| compound | case | method | remark | result |
|---|---|---|---|---|
| N on O's site with added H near the interface of amorphous Al2O3 on β-Ga2O3(-201) | 3.3 Å into the β-Ga2O3 from interface 1 | TASK | one site in one model; a metastable level in HSE06; the passivant doesn't stay bonded at the defect; the same calculation in HSE06 missed its lab check | transition level above valence band of β-Ga2O3 (+2/+1) 0.58 eV |
| C on O's site near the interface of amorphous SiO2 on β-Ga2O3(-201) | 3.2 Å into β-Ga$_2$O$_3$ from interface 1 | TASK | one site in one model; includes a wider rearrangement of the stack; an unsure charge correction; the same calculation in HSE06 missed its lab check | transition level above valence band of β-Ga2O3 (+4/-2) 2.09 eV |